Simulation summary

PBE0-D3(BJ)/SMD//B3LYP-D4 predicts that the aqueous cleavage of the Si-O bond of Si(NH2)(OH)2-OSiH3 (a cluster model of silicon oxynitride) by HF2⁻ with NH4⁺ (3 further explicit waters, etchant at 1 mol/L, its parts already together, associative path) (remark: this method missed its lab check) has a ΔG of the reactant complex vs. separated reactants (25 °C) of -2.7 kJ/mol, a ΔG_TS1 relative to the sum of the isolated reactants (Si–F bond making, T = 25 °C) of 19.4 kJ/mol, a Gibbs energy change from the separated reactants to the first intermediate (adduct) at 25 °C of -30.6 kJ/mol, a ΔG of TS2 vs. separated reactants (Si–F formation, 25 °C) of 22.8 kJ/mol, a second-intermediate free energy referenced to the free reactants (adduct, 25 °C) of -17.1 kJ/mol and a ΔG(TS3, Si–O cleavage) vs. separated reactants at 25 °C of 32.8 kJ/mol.
HSE06 ΔSCF predicts that a Ga atom (bonded to 4 O at 1.82 to 1.89 Å; 3.7 Å from the defect's centre; 1.5 Å into the amorphous InGaZnO4 from the interface) at C on O's site with added F (charge +5; 4.4 Å into the amorphous InGaZnO4 from the interface) in a stack of amorphous SiO2 on amorphous InGaZnO4 (model 2) (remark: atoms' shifts narrowly missed their lab check; one small model of the interface; includes a wider rearrangement of the stack; an unsure alignment; atoms move off their sites) has a ΔEB(Ga 2p) relative to the same atom in the defect-free system of 1.65 eV.
r²SCAN+rVV10 predicts that 4.4 HF/nm² adsorbed on fluorinated α-Al2O3(0001) with an initial bridging-F coverage of 15.3 nm⁻² (1.37 nm² cell) (remark: a rebuilt layer, which a real surface needn't reach) has an average Bader charge before modification on lifted surface Al bonded to 2 added F of 2.62 e, a mean Bader charge after the modification, lifted surface Al bonded to 2 F of the added atoms of 2.64 e, a mean length of the intact back bonds to F before the modification (lifted surface Al bonded to 2 F of the added atoms) of 1.845 Å and a mean length of the intact back bonds to F after the modification (lifted surface Al bonded to 2 F of the added atoms) of 1.835 Å.
RPBE//rev-vdW-DF2 predicts that CH3CHI on the dmpd-covered Ru(0001) surface (1.3 dmpd nm⁻²) (1.59 nm² cell, dmpd: 2,4-dimethylpentadienyl) (remark: the same calculation in rev-vdW-DF2 missed its lab check on clean surfaces; the clean surface's cell may differ in width) has a ΔE_ads relative to the clean surface (positive = weaker adsorption) of -1.31 eV.
PBEsol + Kubo-Greenwood gives randomly placed Zr atoms on Ti sites in TiSi2 (Fddd) (24.8 per 100 lattice sites, or 74% of the Ti sites, atoms at rest, averaged over directions) (remark: the extrapolation to zero broadening is over 20% unsure; unreliable and perhaps mostly an artifact, as the method gives even the perfect crystal a sizable resistivity) a residual (zero-temperature) resistivity of 3.9 μΩ·cm and a residual electrical resistivity normalized by defect concentration of 0.16 μΩ cm per % of sites.
r²SCAN on r²SCAN+rVV10 geometries predicts that a freestanding (001)-oriented monoclinic ZrO2 (P21/c) thin film with a thickness of 6 cation layers (2×1 cell, bare, doped with 1 Mg for Zr and 1 O vacancy per 54 Å² cell, dopants in the second cation layer) (remark: not checked against measurements) has a Mg solution energy with rocksalt MgO as source and monoclinic ZrO2 as sink of 0.921 eV per Mg and a change in vacuum-level offset upon doping (face nearer the dopants minus far face) of -0.12 eV.
DFT (r2SCAN) predicts that substitutional osmium on the titanium site in tetragonal O3SrTi (net spin 2 μB at charge 0 and 1 μB at charge -1) (remark: depends on the cell's size; may include a distortion of the host itself; such values missed their lab check) has an E_rel (q = 0, from the q = -1 geometry) of 0.54 eV, a Huang–Rhys factor in charge state 0, starting from the geometry of charge state -1 of 11, an effective phonon energy ħΩ in charge state 0, along the 0/-1 configuration coordinate of 33 meV, an E_rel (q = -1, from the q = 0 geometry) of 0.53 eV, a Huang–Rhys factor in charge state -1, starting from the geometry of charge state 0 of 9.9 and an effective phonon energy ħΩ in charge state -1, along the 0/-1 configuration coordinate of 33 meV.
DFT (r2SCAN) predicts that substitutional tin on the hafnium site paired with copper at an interstitial site in monoclinic HfO2 (P2_1/c) (charge +3) (remark: such values missed their lab check) has a defect-induced change in the 1s binding energy of one oxygen atom 4.1 Å from the center of the defect (initial-state model, relative to the perfect crystal) of 0.26 eV.